DFT results

crystal, symmetry, case, theory, result
Cu3Ge18O32, "Cm, monoclinic", "wavelength: 555, thickness: 200", DFT-r2SCAN, smallest eigenvalue of the plasma frequency tensor 0.52 eV; intermediate-to-maximum principal plasma frequency ratio 0.69; optical reflectivity at a wavelength of 555 nm 14 %; plasmonic quality factor −ε1/ε2 at 555 nm 0.00; lightness index L* 45; a* (redness/greenness) 6
CaScC, "R3m, rhombohedral", -, DFT-r2SCAN, ΔHf -0.20 eV atom⁻¹
K3AgO, "Pm-3m, cubic", -, DFT-r2SCAN, volume per atom 29.7 Å^3/atom
Ca3Sc2S5, "R-3m, rhombohedral", -, r²SCAN+rVV10, total magnetic moment per atom 0.00 μB per atom
HgAs4, P212121, "temperature: 600, bands: hse06, carriers: electrons, doping: 19", "AMSET without the carriers' screening of phonons (r²SCAN's bands fitted to HSE06's, with spin-orbit coupling)", AMSET electron drift mobility at T = 600 K 59 cm² V⁻¹ s⁻¹; second-best-axis μn at 600 K computed with AMSET 63 cm² V⁻¹ s⁻¹; relative contribution of polar optical phonons to electron scattering in the pure crystal at 600 K 95 %; electron POP scattering rate at 600 K (undoped crystal) 67.9 per ps; electron mobility at n = 10¹⁹ cm⁻³ and 600 K (AMSET) 52 cm² V⁻¹ s⁻¹; n-type electrical conductivity from AMSET at a carrier density of 10¹⁹ cm⁻³ and T = 600 K 83 S/cm
Ta4ReSi3, "I4/mcm, tetragonal", -, DFT-r2SCAN, Δω = ω(compressed) − ω0 of the highest Raman-active mode at 1% linear compression 22.9 cm-1
Cu3VO4 (copper(I) vanadate), "Cm, monoclinic", -, r²SCAN+U, volume per atom 11.5 Å^3/atom
La4Zn2O, "I4/mmm, tetragonal", -, DFT-r2SCAN, volume per atom 27.0 Å^3/atom
MgAl3SiN5, "P2_1, monoclinic", -, r²SCAN+rVV10, volume per atom 10.4 Å^3/atom
TaNbNi6, P4/mmm, -, "r²SCAN, Reuss's bound at 300 K", bulk modulus (Reuss bound) at room temperature calculated with r²SCAN 227.3 GPa
BaTcO3, "Pm-3m, cubic", -, DFT-HSE06, total magnetic moment per atom 0.00 μB per atom
MgZrN2, "R-3m, rhombohedral", -, DFT-HSE06, calculated direct band gap 3.17 eV
TaNbC2, R-3m, -, "r²SCAN, intrinsic part, bands filled at 300 K", r²SCAN intrinsic SHC for a spin current polarized along its flow direction 28 ħ/e S/cm; spin Hall conductivity (r2SCAN) -119 ħ/e S/cm
MgGa2SnAs4, "I-42m, tetragonal", -, r²SCAN+rVV10, volume per atom 24.8 Å^3/atom
ordered MgHf0.5Zr1.5N3(10-1) surface, "C2/m, monoclinic", -, DFT-PBEsol, surface energy per unit area 1.42 J/m^2
Ti4SiN3, "R-3m, rhombohedral", -, DFT-r2SCAN, bulk modulus K 234 GPa
NiAlSi, F-43m, spin-orbit: if heavy, DFT-r2SCAN, "electrical resistivity of a square nanowire 8 nm wide at room temperature (r2SCAN, with any SOC correction) 15.6 μΩ-cm"
MgZn2Se3, "Cc, monoclinic", -, DFT-r2SCAN, volume per atom 23.9 Å^3/atom
LiSe, "C2/m, monoclinic", -, r²SCAN+D4, total magnetic moment per atom 0.00 μB per atom
Ti3GeO8(201) surface, "P-4m2, tetragonal", -, r²SCAN+rVV10, surface energy per unit area 1.10 J/m^2
Hf6Ti3Ta3WAl8, Cmm2, -, DFT-PBEsol, total magnetic moment per atom 0.00 μB per atom
MgNi3O7(11-20) surface, "P6_3, hexagonal", spin-restricted, DFT-r2SCAN, work function φ 5.99 eV
Ba8Mn4O13, C2, -, r²SCAN+U, maximum magnetic moment on an individual atom 3.85 μB; magnetization 0.00 T; magnetic energy difference ΔE = E_other − EFM (lowest-energy other order) -74.8 meV per magnetic atom
ScZr3Te4(10-11) surface, "P-3m1, trigonal", -, r²SCAN+rVV10, surface energy per unit area 0.98 J/m^2
CdTi2O5, "Cmcm, orthorhombic", -, "r²SCAN, of the electrons alone, at long wavelengths", birefringence Δn 0.150; optical index n 2.364
wurtzite-derived zinc silicon nitride, -, "temperature: 300, grain: 20", DFT-r2SCAN, c-axis κ_lat at room temperature from first-principles Boltzmann transport (r²SCAN) 60.21 W/(m K)
InAs2Se6, C2/c, -, symmetry alone (an inversion centre), Fermi-surface-averaged spin splitting in r²SCAN 0.000 meV
Gd5Sc3O12, "I2_12_12_1, orthorhombic", -, DFT-r2SCAN, ΔHf -3.73 eV atom⁻¹
Pt3SeS2, P42/mmc, -, DFT-r2SCAN, shear modulus of elasticity 31 GPa; elastic modulus (E) 88 GPa
CdI2-type silicon disulfide, -, "gap: HSE06, wavelength: 589, thickness: 500", DFT-r2SCAN, calculated Kane parameter Ep for the transition across the lowest direct bandgap 0.00 eV
Rb2K4O, "P-6m2, hexagonal", -, DFT-r2SCAN, average interband ε2 from 800 to 2500 nm 3.8; mean absorption cross section per unit volume of a small sphere in water at wavelengths from 700 to 1350 nm 66.9 μm² per μm³; mean absorption cross section per unit volume of a small sphere in water at wavelengths from 400 to 700 nm 19.5 μm² per μm³
half-Heusler zirconium nickel tin(110) surface, "F-43m, cubic", spin-restricted, DFT-r2SCAN, surface energy per unit area 2.03 J/m^2